Simulation summary

We ran AMSET without the carriers' screening of phonons (r²SCAN's bands fitted to HSE06's, with spin-orbit coupling) on ThSr$_3$Se$_7$ (Imm2, no. 44) and found that its relative contribution of polar optical phonons to hole scattering in the pure crystal at 600 K is 97 %, its thermoelectric power factor (PF) anisotropy ratio, best/worst axis, with hole doping optimized for the best axis (AMSET, T = 600 K) is 15.9, its doping-optimised p-type AMSET power factor along the most favourable axis at 600 K is 4.3 μW/(cm K²), its electrical conductivity σ computed with AMSET for 10¹⁹ cm⁻³ hole doping at 600 K is 3 S/cm and its μ$_p$ from AMSET at 600 K and 10¹⁹ holes/cm³ is 2 cm2/V·s.